First-principles data

[HLE16] PdRb2F2IBr (Pm, monoclinic) (remark: doubtful): effective mass of electrons = 1.43 m_0
[PBEsol] Ga2AsSb (R-3m, rhombohedral): stiffness matrix element C13 = 58.03 GPa, stiffness matrix element C33 = 95.18 GPa, stiffness matrix element C44 = 33.20 GPa, ν (Hill average) = 0.348, polycrystalline longitudinal sound velocity = 3.945 km s⁻¹, transverse acoustic velocity v_T in polycrystalline form = 1.906 km s⁻¹
[PBEsol] intermetallic Pd7Ir (Fm-3m, cubic) (remark: without LO-TO splitting): maximum zone-center phonon frequency (no LO-TO splitting) = 241 cm^-1
[AM05] BiSc6Sb2S3 (C2/m, monoclinic): DOS within ~0.4 eV of E_F = 0.505 states/eV per atom, formation energy referenced to the R-3m phases of Sc2BiS and Sc2SbS = 2.691 meV/atom
[optPBE-vdW] intermetallic LaYAl2 (Amm2, orthorhombic): formation energy from the elements = -0.42 eV/atom
[PET-OMAD-S (machine-learned potential)] scandium telluride Sc2Te3 (C2/c, monoclinic), at a pressure of 4 GPa (remark: without LO-TO splitting): maximum zone-center phonon frequency (no LO-TO splitting) = 269 cm^-1
[PBEsol] AlAgSiSe4 (I-4, tetragonal), +2% strain along the [001] axis, no transverse cell relaxation: E_strained − E_unstrained = 1.630 meV/atom, tension-positive uniaxial stress = 1.092 GPa
[HSE06] lithium iron fluoride LiFeF4 (I-4, tetragonal): magnetic moment per atom = 0.83 μB/atom
[PET-OMat-S+D3(BJ) (machine-learned potential)] LiCd2InSe2S2 (Fmm2): modulus of rigidity (Hill average) = 15.44 GPa, Young's modulus (Voigt–Reuss–Hill average) = 41.48 GPa, ν (Hill average) = 0.343, polycrystalline longitudinal sound velocity = 3.724 km s⁻¹, transverse acoustic velocity v_T in polycrystalline form = 1.819 km s⁻¹, Debye temperature Θ_D from the average sound velocity = 207.3 K
[r2SCAN] strontium thorium bromide SrThBr6 (R-3, rhombohedral), under biaxial strain of -2% in the (0001) plane: frequency of the lowest Γ-point optical mode (negative values denote imaginary frequencies) = 35.00 cm^-1, orientationally averaged electronic relative permittivity ε_r,∞ = 3.209, direction-averaged n(0) = 1.791, birefringence Δn (n_e − n_o) = 0.005
[HSE06] intermetallic Mo6CuAl (Pm-3, cubic): atomic volume = 14.7 Å3/atom
[PBE0] magnesium zinc oxide Mg2ZnO3 (I4/mmm, tetragonal), [110] axis strained uniaxially by +2.4%: calculated min. direct gap = 5.768 eV
[GFN1-xTB (tight binding)] indium gallium aluminum phosphide InGaAlP3 (Cm, monoclinic) (remark: without LO-TO splitting): maximum zone-center phonon frequency (no LO-TO splitting) = 395 cm^-1
[r2SCAN] magnesium cadmium zinc telluride Mg2CdZn3Te6 (P3m1, trigonal): formation energy from the elements = -0.71 eV/atom
[vdW-DF2] GdSF (P4/nmm): frequency of the lowest Γ-point optical mode (negative values denote imaginary frequencies) = 77.92 cm^-1
[r2SCAN] rock salt ZrN (Fm-3m, cubic), +3% strain along the [111] axis, no transverse cell relaxation: mean nearest-neighbour (NN) spacing = 2.316 Å, shortest Zr–neighbor distance in the first coordination shell = 2.316 Å, longest Zr–neighbour distance in the first coordination sphere = 2.316 Å
[HSE06] intermetallic CaSc2Rh3 (P4/mmm, tetragonal): formation energy from the elements = -0.99 eV/atom
[SOGGA11] Cs2ScAlTe4 (C2), +3% biaxial strain in the (001) plane (remark: doubtful: it relaxed to a cell whose proportions differ from the given one's by over 8%): E_strained − E_unstrained = 4.057 meV/atom, average in-plane stress (tensile positive) = 0.392 GPa
[SCAN] intermetallic Ta4Nb3 (R-3m, rhombohedral): DOS within ~0.2 eV of E_F = 1.333 states/eV per atom
[r2SCAN+SOC] intermetallic Ti3MoIr2 (Cmmm, orthorhombic), under biaxial strain of +0.5% in the (001) plane: atomic volume = 15.0 Å3/atom
[r2SCAN] lanthanum cadmium oxide La2CdO2 (I4/mmm, tetragonal): DOS within ~0.2 eV of E_F = 0.569 states/eV per atom, modulus of rigidity (Hill average) = 23.96 GPa, Young's modulus (Voigt–Reuss–Hill average) = 62.99 GPa, stiffness matrix element C11 = 111.3 GPa, stiffness matrix element C12 = 43.80 GPa, stiffness matrix element C13 = 37.82 GPa
[PET-OMAD-S (machine-learned potential)] beryllium cadmium tin antimonide BeCdSn2Sb4 (I-4, tetragonal): stiffness matrix element C44 = 26.20 GPa, ν (Hill average) = 0.311, polycrystalline longitudinal sound velocity = 3.471 km s⁻¹, transverse acoustic velocity v_T in polycrystalline form = 1.817 km s⁻¹, Debye temperature Θ_D from the average sound velocity = 193.4 K
[PBEsol] PbGe3Se2Te2 (Cm): atomic volume = 25.8 Å3/atom
[HSE06] intermetallic Co4Ir2Ni3 (C2/m, monoclinic) (remark: doubtful: the cell isn't fully relaxed): magnetic moment per atom = 1.47 μB/atom